{"formula": "RbMnAuS₂", "sg": "No. 67", "xc": "r2SCAN+rVV10", "net magnetization [μ_B/atom]": 0.00}
{"formula": "Sr₆IrBi₂", "sg": "No. 189", "xc": "r2SCAN+rVV10", "net magnetization [μ_B/atom]": 0.00}